First-principles data

Task: estimate the vdW-DF-cx result for trigonal Ni12GaTe20Cl3 (P-3m1).
Answer: net magnetic moment 0.00 μB/atom

Q: What does r²SCAN+rVV10 give for trigonal B4As3S4 (P-3)?
A: The formation energy is -0.34 eV/atom.

Q: What does G₀W₀@r²SCAN give for rhombohedral Rb2BaO2 (R-3m)?
A: The theoretical band gap by G0W0 is 2.27 eV.

Task: estimate the HSE06 result for trigonal TlPt2S3 (P-3m1).
Answer: theoretical band gap 1.20 eV